Simulation summary

Gd3Ag3Si2Ge (space group #189) by r²SCAN => C13 65.97 GPa, C33 154.4 GPa, C44 66.80 GPa, largest local magnetic moment (spin contribution) 7.053 Bohr magnetons, polycrystalline Poisson's ratio ν (Hill average) 0.251, longitudinal wave speed cL in a polycrystal 4.405 km s⁻¹
Fe6InGe (space group P4/mmm), +3% shear strain between [110] and [001] by MACE-MPA-0 (machine-learned potential) => E_strained − E_unstrained 3.856 meV atom⁻¹, tangential stress 3.148 GPa